Calculated properties

V3Pd2Pt (space group P4/mmm), +2.4% uniaxial strain along [110], other dimensions held by mBEEF => density of states within about 0.2 eV of the Fermi level 0.772 states/eV per atom
Ni4SnSb (space group P4mm), shear strain of +4.5% between the [001] and [110] directions by r2SCAN+rVV10 => density of states within about 0.2 eV of the Fermi level 0.659 states/eV per atom, energy relative to the unstrained cell 3.946 meV/atom, shear stress 1.882 GPa
Fe3NiSi4 (space group R3), at p = 7.5 GPa by LDA => density of states within about 0.2 eV of the Fermi level 0.704 states/eV per atom, spin polarisation near the Fermi level -28.17 %, largest spin moment on one atom 0.470 μB
HfAgSiAs (space group P4/nmm), on the lattice of HfCuSiAs by PBEsol => density of states within about 0.2 eV of the Fermi level 0.217 states/eV per atom
TaPd2In (space group P4/mmm) by v2-sregTM => density of states within about 0.2 eV of the Fermi level 0.764 states/eV per atom, mean Fermi velocity 3.356 10⁵ m/s
Au3Mg (space group I4/mmm), [001] axis strained uniaxially by +2% by OFR2 => density of states within about 0.2 eV of the Fermi level 0.300 states/eV per atom, mean Fermi velocity 11.15 10⁵ m/s, energy relative to the unstrained cell 1.287 meV/atom, uniaxial stress, positive in tension 1.215 GPa
YPd5Al2 (space group I4/mmm), at p = 15 GPa by r2SCAN => density of states within about 0.2 eV of the Fermi level 0.233 states/eV per atom
BaPdNiAl5 (space group Imm2) by BEEF-vdW => density of states within about 0.2 eV of the Fermi level 0.352 states/eV per atom
W2B (space group I4/mcm), [001] axis strained uniaxially by -1.5% by TPSS => density of states within about 0.2 eV of the Fermi level 0.590 states/eV per atom
Ti3S4Te2 (space group P-3m1) by sX-LDA => density of states within about 0.2 eV of the Fermi level 0.222 states/eV per atom
BaPt3Cu2 (space group P6/mmm), +2.4% uniaxial strain along [0001], other dimensions held by r2SCAN+SOC => density of states within about 0.2 eV of the Fermi level 0.430 states/eV per atom, energy relative to the unstrained cell 7.023 meV/atom, uniaxial stress, positive in tension 5.304 GPa
LiAu4 (space group Immm) by HSE06 => density of states within about 0.2 eV of the Fermi level 0.247 states/eV per atom
famatinite Cu3SbS4 (space group I-42m), +1% uniaxial strain along [001] by r2SCAN => density of states within about 0.2 eV of the Fermi level 0.142 states/eV per atom, energy relative to the unstrained cell 0.282 meV/atom, uniaxial stress, positive in tension 0.513 GPa
WFe3 (space group P4/mmm) by TPSS => density of states within about 0.2 eV of the Fermi level 0.688 states/eV per atom, mean Fermi velocity 3.223 10⁵ m/s, spin polarisation near the Fermi level 21.82 %, largest spin moment on one atom 2.571 μB
Zr2Nb2Si3 (space group C2/m) by r2SCAN => density of states within about 0.2 eV of the Fermi level 0.401 states/eV per atom
MnRhCoSi (space group F-43m), -2% isotropic strain within the (001) plane by PBEsol => density of states within about 0.2 eV of the Fermi level 0.379 states/eV per atom, mean Fermi velocity 4.482 10⁵ m/s, spin polarisation near the Fermi level 37.20 %, largest spin moment on one atom 3.265 μB, magnetocrystalline anisotropy (positive for an easy axis) 0.076 meV/atom, magnetocrystalline anisotropy per volume (positive for an easy axis) 1.029 MJ/m³
Hf3SeTe5 (space group P3m1) by LDA => density of states within about 0.2 eV of the Fermi level 0.279 states/eV per atom
La2Pt3Pd4 (space group Fmmm) by r2SCAN-L => density of states within about 0.2 eV of the Fermi level 0.434 states/eV per atom
Ta5C3P2 (space group R-3m), [0001] axis strained uniaxially by +3% by r2SCAN => density of states within about 0.2 eV of the Fermi level 0.253 states/eV per atom, energy relative to the unstrained cell 11.49 meV/atom, uniaxial stress, positive in tension 9.658 GPa
CaNiO (space group P4_2/mmc), at the lattice parameters of CaNiN by PBEsol (remark: doubtful: the average over energy may be far from the value at the Fermi level itself, and can even change the other way) => density of states within about 0.2 eV of the Fermi level 0.370 states/eV per atom
Sc5Ni (space group C2/m) by MS-B86bl => density of states within about 0.2 eV of the Fermi level 1.321 states/eV per atom
TiSnS2Se2 (space group C2/m) by r2SCAN => density of states within about 0.2 eV of the Fermi level 0.182 states/eV per atom
MnRuGe (space group P6_3/mmc), at the lattice parameters of MnCoGe by LDA => density of states within about 0.2 eV of the Fermi level 0.553 states/eV per atom, spin polarisation near the Fermi level -10.10 %, largest spin moment on one atom 2.135 μB, magnetocrystalline anisotropy (positive for an easy axis) -0.001 meV/atom, magnetocrystalline anisotropy per volume (positive for an easy axis) -0.019 MJ/m³, orbital moment of the most magnetic element 0.018 μB
HfAuAg4 (space group F-43m) by SCAN => density of states within about 0.2 eV of the Fermi level 0.509 states/eV per atom
Ru3Cu2Co2 (space group C2/m) by WC => density of states within about 0.2 eV of the Fermi level 1.133 states/eV per atom, spin polarisation near the Fermi level -14.24 %, largest spin moment on one atom 1.191 μB
Zn3Hg2S4Te (space group Imm2), +0.8% biaxial strain in the (001) plane by PBEsol => density of states within about 0.2 eV of the Fermi level 0.038 states/eV per atom, energy relative to the unstrained cell 0.520 meV/atom, mean in-plane stress, positive in tension 0.505 GPa
CuAuInSn2 (space group P3m1) by HISS => density of states within about 0.2 eV of the Fermi level 0.362 states/eV per atom
HfTa3C4 (space group C2/m) by WC => density of states within about 0.2 eV of the Fermi level 0.294 states/eV per atom
Ti2TaV3C4 (space group P-3m1), at p = 12 GPa by HISS (remark: doubtful: the cell isn't fully relaxed) => density of states within about 0.2 eV of the Fermi level 0.295 states/eV per atom, spin polarisation near the Fermi level 18.98 %, largest spin moment on one atom 1.200 μB
V2ZrCo3 (space group P4/mmm) by PBEsol => density of states within about 0.2 eV of the Fermi level 1.041 states/eV per atom, spin polarisation near the Fermi level 25.87 %, largest spin moment on one atom 1.128 μB, magnetocrystalline anisotropy (positive for an easy axis) -0.013 meV/atom, magnetocrystalline anisotropy per volume (positive for an easy axis) -0.158 MJ/m³, orbital moment of the most magnetic element 0.019 μB
Mn8Ge (space group I4/mmm), +0.8% biaxial strain in the (001) plane by HSE06 => density of states within about 0.2 eV of the Fermi level 0.523 states/eV per atom, energy relative to the unstrained cell 1.572 meV/atom, mean in-plane stress, positive in tension 2.598 GPa
Au2Ag2Ga (space group P4/mbm), -1% uniaxial strain along [110] by PBEsol => density of states within about 0.2 eV of the Fermi level 0.319 states/eV per atom, uniaxial stress, positive in tension -1.043 GPa